polar orthorhombic (Pca21) Hf0.5Zr0.5O2 with C on 6.25% of the cation sites (unstressed, disorder represented by a single Hf15Zr15C2O64 quasirandom cell) was studied in r2SCAN (remark: not checked against measurements), where its lattice parameter a equals 5.263 Å, its lattice parameter b equals 5.062 Å and its c-axis lattice parameter equals 5.077 Å.